Computed values

Calculations on monoclinic In5AlP2As4 (space group Pm, #6) (ε_biax = -1.6% in the (001) plane) with PET-MAD-S 1.6 (machine-learned potential) yield an average volume per atom of 25.9 Å³/atom.